{"compound": "reaction 1/4 [CuCl]4(g) + 1/2 N2H4(g) → Cu(s) + 1/2 NHNH(g) + HCl(g)", "method": "optB88-vdW//rev-vdW-DF2", "remark": "this method missed its lab check, putting depositions too far uphill", "electronic reaction energy [eV]": 0.58, "reaction free energy with each gas at 1 bar (200 °C) [eV]": 0.02, "reaction free energy with each gas at 1 bar (300 °C) [eV]": -0.07, "reaction free energy with each gas at 1 bar (400 °C) [eV]": -0.16}
{"compound": "cassiterite (SnO₂)", "system": "Mg_{Sn} center, charge +1, spin 3/2, about Cs symmetry, nucleus: Sn with 6 O at 2.01 to 2.16 Å, 2.16 Å from the atom with the most spin, mean of 2 alike", "method": "DD-PBE0 on HSE06 geometries", "remark": "a lower, rearranged state exists; the ground state is unsure", "net spin on the atom (in its Voronoi cell) [electrons]": -0.006}
{"compound": "beta-Ga₂O₃", "system": "Te_{O} center, on the O site with 3 Ga neighbours at a mean 1.91 Å, net spin 1 μB at charge +1 and 0 μB at charge 0", "method": "HISS", "remark": "one charge is never the lowest (negative U); the host also self-traps holes; such values missed their lab check", "vertical emission energy if radiative (hole capture at charge 0) [eV]": 1.59, "vertical photoionization energy (hole release from charge +1) [eV]": 3.75}
{"compound": "zinc-blende BP", "system": "substitutional zinc on the boron site", "method": "DD-RSH-CAM", "remark": "a charge may not be stable; this method missed its lab check", "transition level above valence band (+1/0) [eV]": 0.28, "transition level below conduction band (+1/0) [eV]": 1.67, "transition level above valence band (0/-1) [eV]": 0.56, "transition level below conduction band (0/-1) [eV]": 1.40}
{"compound": "the reaction SiH4* + I* → SiH3* + HI* on Si-terminated tetragonal MoSi2(112)", "method": "optB88-vdW//rev-vdW-DF2", "remark": "the same calculation in rev-vdW-DF2 missed its lab check", "activation barrier from the separately adsorbed reactants [eV]": 1.21}
{"compound": "O-covered Ir(111) (0.25 ML, fcc sites, 2×2)", "system": "S atom (bonded to H and C, and to Ir of the surface; donating an H bond to O) of intact adsorbed BuSH, coverage 0.98 per nm²", "method": "r²SCAN ΔSCF on r²SCAN+rVV10 geometries", "remark": "its lab check passed, but had no case like this", "core-level S 2p3/2 binding energy (from the Fermi level, calibrated to one measured line) [eV]": 163.34}
{"compound": "gaseous AuBr2", "system": "name: gold dibromide", "method": "ωB97X-D3(BJ)", "Hirshfeld charge on the Au atom [e]": 0.27, "Hirshfeld charge on each Br atom [e]": -0.13, "Hirshfeld spin population on the Au atom": 0.33, "Hirshfeld spin population on each Br atom": 0.34}
{"compound": "reaction SiF₂BrI(g) + e⁻ → SiF₂Br(g) + I⁻(g)", "method": "B2GP-PLYP-D3(BJ)//ωB97X-D3(BJ)", "remark": "not checked against measurements", "thermochemical threshold energy at 0 K [eV]": 0.30}
{"compound": "gaseous Ni(dmap)2", "system": "name: bis(1-dimethylamino-2-propoxo)nickel", "method": "r²SCAN-D4//ωB97X-D3(BJ)", "electronic energy of the triplet relative to the singlet [eV]": 0.23}
{"compound": "initially bare wurtzite ZnO(10-10), after replacing 1.5 O per nm² by 2 Br each", "system": "removal of one surface atom as ZnBr2(g), 1.34 nm² cell", "method": "rev-vdW-DF2//r²SCAN+rVV10", "remark": "not checked against measurements; an upper bound", "removal energy (at the easiest site found, with any ligands taken from the surface) [eV]": 3.14}
{"compound": "aqueous Si-N acid hydrolysis of SiF₃-NHSiH₃ (SiN cluster model) with H₃O⁺", "system": "3 further explicit waters, etchant at 1 mol/L, associative path", "method": "DLPNO-CCSD(T)/CBS//B3LYP-D4 plus ωB97M-V/SMD solvation", "remark": "this method missed its lab check; no saddle was found, so a constrained structure stands in for it; probably too high, as the hydronium must stay beside the bond", "Gibbs energy of the third transition state relative to the separated reactants (Si-N breaks, 25 °C) [kJ/mol]": 33.8}
{"compound": "gas-phase ion-pair formation e⁻ + AlMeBr → AlBr⁺ + CH3⁻ + e⁻", "method": "B2GP-PLYP-D3(BJ)//ωB97X-D3(BJ)", "remark": "not checked against measurements", "thermochemical threshold energy at 0 K [eV]": 10.44}
{"compound": "VAl₃", "space_group": "I4/mmm", "system": "0.2 at.% excess V, D022 structure", "method": "RPBE + dilute-defect thermodynamics", "remark": "the same calculation in r2SCAN missed its lab check on diffusion in compounds; uses lower magnetic states in which it wasn't relaxed", "effective activation energy at 300 °C of diffusion by the Al antisite-vacancy pair, formation plus migration (along c) [eV]": 9.22, "effective activation energy at 300 °C of diffusion by the V antisite-vacancy pair, formation plus migration (along c) [eV]": 2.32}
{"compound": "an O vacancy near the interface of amorphous HfO2 on amorphous InGaZn4O7", "system": "0.9 Å into the amorphous InGaZn4O7 from interface 2, at a site bonded to 1 Hf + 1 In + 2 Zn, Fermi level at the VBM of amorphous InGaZn4O7, against O2 molecules", "method": "r²SCAN", "remark": "one site in one model; a nearby site is lower; a lower state of another sort isn't counted; not converged with the cell's size; a lower structure may be missing; not checked against measurements", "formation energy (charge +2) [eV]": 2.35}
{"compound": "GaP", "space_group": "F-43m", "system": "undissociated screw dislocation, Burgers vector 1/2⟨110⟩, line along ⟨110⟩, core structure: glide set, reconstructed with a double period, dipole array with cores 19 Å apart", "method": "dielectric-dependent r²SCAN hybrid on r²SCAN geometries", "remark": "the same calculation in r2SCAN missed its lab check; the lowest core is split in two, so its energy depends on the cell", "core energy above that of the lowest structure in r2SCAN [eV/Å]": 0.014}
{"compound": "the reaction SiHCH3* → CH3* + SiH* on Si-terminated IrSi(011) (axes b < a < c)", "method": "optB88-vdW//rev-vdW-DF2", "remark": "the same calculation in rev-vdW-DF2 missed its lab check", "activation barrier from the adsorbed reactant [eV]": 0.91}
{"compound": "SiO2 on 4H-SiC(11-20)", "system": "C atom (bonded to 4 Si at 1.87 to 1.88 Å; 0.8 Å into the 4H-SiC from the interface) in a stack", "method": "PBEsol ΔSCF on HSE06 geometries", "remark": "atoms' shifts narrowly missed their lab check; one small model of the interface", "core-level C 1s binding-energy shift (relative to the mean line inside the 4H-SiC) [eV]": 0.12, "initial-state part of the C 1s shift (relative to the mean line inside the 4H-SiC) [eV]": -0.15, "final-state (screening) part of the C 1s shift (relative to the mean line inside the 4H-SiC) [eV]": 0.27}
{"compound": "reaction Zr(cyclo[CCHCHCHCH])* → Zr* + cyclo[CCHCHCHCH]* on Si-terminated ZrSi2(021) (axes c < a < b)", "method": "harmonic transition-state theory on r²SCAN+rVV10//rev-vdW-DF2", "remark": "the same calculation in rev-vdW-DF2 missed its lab check on barriers", "log10 of the forward rate constant in s⁻¹ (200 °C)": -12.7, "log10 of the forward rate constant in s⁻¹ (300 °C)": -8.1, "log10 of the forward rate constant in s⁻¹ (400 °C)": -4.8, "log10 of the backward rate constant in s⁻¹ (300 °C, per site at unit coverages)": 1.9}
{"compound": "a-Si₃N₄ slab terminated by NH₂ (4.3 nm⁻²) and NH (4.3 nm⁻²)", "system": "reaction N-H* + HfCp(NMe2)3 → N-Hf(C5H5)(NMe2)2* + HNMe2 (HfCp(NMe2)3 = (cyclopentadienyl)tris(dimethylamido)hafnium) at a full inhibitor layer of 2,2,6,6-tetramethyl-3,5-heptanedione (enol) (bound by Hthd + NH2* → C11H19O2* + NH3; 1.7 per nm²), 1.16 nm² cell", "method": "optB88-vdW//r²SCAN+rVV10", "remark": "not checked against measurements; from a constrained structure, not a true saddle; its edge-sharing tetrahedra may be unusually reactive; one patch of a glass that a learned potential made; the slab has a lower form", "transition-state energy (relative to the separated reactants) [eV]": 6.51, "activation barrier (from the adsorbed state) [eV]": 7.53, "shift of the transition-state energy by the inhibitor (inhibited less uninhibited surface, each at its best site) [eV]": 7.13}
{"compound": "the gas-phase dissociative ionization e⁻ + PF2 → PF + F⁺ + 2 e⁻", "method": "PBE0-D3(BJ)//ωB97X-D3(BJ)", "remark": "not checked against measurements", "thermochemical threshold energy at 0 K [eV]": 22.46}
{"compound": "SiHCl₃ adsorbed on Ni-terminated δ-Ni₂Si(100) (axes b < a < c)", "method": "detailed balance with unit sticking on rev-vdW-DF2", "remark": "this method missed its lab check on binding energies; some starts fell apart, so it may be short-lived", "log10 of the desorption rate constant in s⁻¹ (200 °C)": 0.3, "log10 of the desorption rate constant in s⁻¹ (300 °C)": 3.1, "log10 of the desorption rate constant in s⁻¹ (400 °C)": 5.0}
{"compound": "SiI₄ on fluorinated alpha-Al₂O₃(0001) with 15.3 bridge-bonded F per nm²", "system": "coverage 0.73 per nm², intact", "method": "r²SCAN+rVV10", "shortest nonbonded distance from adsorbate I to surface F [Å]": 3.56, "largest change in I-Si bond length on adsorption [Å]": -0.001}
{"compound": "Sn-doped Σ5 (210)[001] symmetric tilt grain boundary in fcc Rh", "system": "substituting for Rh, 3.1 solute atoms per nm²", "method": "r²SCAN", "shortest Sn-Rh distance [Å]": 2.81, "Bader charge of the Sn solute [e]": 0.76, "expansion normal to the boundary, relative to the clean one [Å]": 0.14}
{"compound": "amorphous SiO2 with 4.1 OH per nm²", "system": "N atom (in a molecule with no bond to the surface; bonded to N and C; accepting an H bond from O) of intact adsorbed benzotriazole, coverage 0.69 per nm²", "method": "r²SCAN+rVV10", "remark": "one small patch, and a learned potential made the glass; the surface is metastable, as it has a lower form", "bond length N-N [Å]": 1.30, "bond length N-C [Å]": 1.37, "hydrogen-bond length from H to its acceptor (accepted from O) [Å]": 1.69, "height above the adsorbate-free surface's top heavy atom [Å]": 0.2}